Calculations on one HCl molecule in amorphous phase of GeSe<sub>2</sub> (at one cell's bottleneck, in a ring of 10 Ge and 10 Se atoms, centred 2.49 Å from the nearest atom of the undisturbed glass, closest contact H to Se 2.03 Å) with r2SCAN on r2SCAN+rVV10 geometries (remark: not checked against measurements; a learned potential made the glass) yield a barrier to permeation (highest point of the easiest path through the glass, relative to the free gas) of 0.50 eV and a barrier to diffusion (highest point of the easiest path through the glass, relative to the lowest site) of 0.72 eV. With r2SCAN on r2SCAN+rVV10 geometries, we obtain for one He atom in amorphous phase of In<sub>2</sub>O<sub>3</sub> (at one cell's bottleneck, in a ring of 4 In and 4 O atoms, centred 1.68 Å from the nearest atom of the undisturbed glass, closest contact He to O 2.03 Å) (remark: not checked against measurements; a learned potential made the glass; a lower path may be missing) a barrier to permeation (highest point of the easiest path through the glass, relative to the free gas) of 2.07 eV and a barrier to diffusion (highest point of the easiest path through the glass, relative to the lowest site) of 1.52 eV.